Calculated properties

formula & symmetry & case & theory & remark & result \\
\hline
cubic Y2O3 & Ia-3 & interstitial O next to interstitial O, in its lowest form at each charge & HSE06 & not checked against measurements & transition level above valence band (0/-2) 1.92 eV; pressure coefficient of the transition level's height above the valence band (0/-2) 11 meV/GPa; pressure coefficient of the transition level's depth below the conduction band (0/-2) 18 meV/GPa \\
baddeleyite-type HfO$_{2}$ & - & molybdenum dopant on a hafnium site, net magnetization 1 μB (q = -3), 0 μB (q = -4), metastable geometry for q = -3 & HSE06 & one charge is never the lowest (negative U) & transition level above valence band (-3/-4) 5.59 eV; transition level below conduction band (-3/-4) 0.13 eV \\